DFT results

amorphous InGaZnO4, O atom (bonded to 2 In, 1 Ga and 1 Zn; 3.34 Å from the defect) at an O vacancy (charge 0; the missing O was bonded to 1 In, 1 Ga and 1 Zn; nearest metals Ga at 1.8 Å, In at 2.1 Å, Zn at 2.4 Å, Ga at 2.8 Å and Ga at 3.2 Å)
functional: LAK on r²SCAN geometries
remark: such values missed their lab check; a learned potential made the glass; it may ionize in a larger cell
¹⁷O QCC (C_Q): -2.00 MHz